DFT-PBEsol predicts that In5GaAs2Sb4 (space group C2) (ε_biax = +4.5% in the (001) plane, all other strains zero) has an E_strain of 39.47 meV per atom and a half-trace of the in-plane stress tensor (compression negative) of 4.044 GPa.
DFT-r2SCAN gives FeNi3Al4 (space group P4/mmm) (-2.4% (100) biaxial strain) an average volume per atom of 11.5 Å³ per atom.
DFT-HSE06 gives Na3TeO3F3 (space group R3) (external pressure of 3 GPa) a lattice parameter along the a axis of 5.606 angstrom, a crystal density of 3.901 g cm⁻³, a mean NN distance of 2.018 angstrom and a ΔV/V0 of -5.697 %.
DFT-HSE06 predicts that AgGaTeS (space group I212121) has a formation energy per atom of -0.49 eV per atom.
DFT-r2SCAN gives Zr2CO (space group P4/mmm) a lattice parameter along the a axis of 3.286 angstrom, a lattice parameter c of 4.630 angstrom, a crystal density of 6.991 g cm⁻³ and a mean NN distance of 2.315 angstrom.
CAM-B3LYP gives B2AsBi (space group P-4m2) a theoretical minimum vertical band gap of 4.047 eV.
DFT-PBEsol gives SrRh2P2 (space group P3221) (remark: without LO-TO splitting) a highest Γ-point phonon frequency of 460 cm^-1.
PET-OMat-S (machine-learned potential) predicts that CsK2InCl6 (space group R3) has a formation energy per atom of -1.82 eV per atom.
DFT-PBEsol predicts that YZrIn (space group I4mm) (remark: without LO-TO splitting) has a highest Γ-point phonon frequency of 176 cm^-1.
PET-MAD-S 1.6 (machine-learned potential) gives CuSnBi (space group P63mc) an average volume per atom of 24.4 Å³ per atom.
MS0 gives BaSrAu (space group P2/m) an average volume per atom of 46.9 Å³ per atom.
DFT-PBEsol gives MgCd3Zr4Zn4 (space group I4mm) an electronic DOS in a window of about ±0.4 eV centered on the Fermi energy of 0.528 states/eV per atom, a Hill shear modulus of 38.95 GPa, an aggregate Young's modulus Y (VRH) of 101.3 GPa, a maximum zone-centre vibrational frequency of the computational cell of 221.8 cm^-1, a mixing energy relative to MgZrZn and CdZrZn in the P4/nmm structure of -17.11 meV per atom and a VRH Poisson's ratio of 0.300.